DFT results

Crystal & Symmetry & Case & Method & Remark & Result \\
\hline
gaseous TaO & - & name: tantalum monoxide & ωB97M-V//ωB97X-D3(BJ) & not checked against measurements; includes a large, rough spin-orbit shift & vertical electron affinity (VEA) 0.74 eV; adiabatic electron affinity 0.79 eV; anion vertical detachment energy 0.87 eV \\
cubic copper (Cu) & #225 & interstitial boron atom (B_i), supercell with 108 lattice sites & r2SCAN & not checked against measurements; the lone B has another site of nearly the same energy & site preference energy (by which it's more stable than B on Cu's site, with any replaced atom going to the bulk) 0.07 eV \\
a-GaZnO (Ga:Zn = 1:2) & - & Zn atom (with a share of the trapped electrons; neighbours O at 1.98, 2.04 and 2.04 Å; nearest metal Zn at 2.49 Å; 1.51 Å from the defect) at an O vacancy (charge 0; the missing O was bonded to 4 Zn; nearest metals Zn at 1.5 Å, Zn at 1.5 Å, Zn at 1.8 Å, Ga at 2.9 Å and Zn at 3.0 Å) & r2SCAN ΔSCF & not checked against measurements; a learned potential made the glass & E_B(Zn 2p) − ⟨E_B(Zn 2p, defect-free film)⟩ -0.23 eV \\
isolated neutral Re–Au atom pair & - & lowest-lying state found, unrestricted orbitals & scalar-relativistic r2SCAN & - & total spin squared ⟨S²⟩ at an interatomic distance of 1.6 Å 6.02; total spin squared ⟨S²⟩ at an interatomic distance of 1.8 Å 6.08; total spin squared ⟨S²⟩ at an interatomic distance of 2 Å 12.04; total spin squared ⟨S²⟩ at an interatomic distance of 2.2 Å 12.04; total spin squared ⟨S²⟩ at an interatomic distance of 2.4 Å 12.03 \\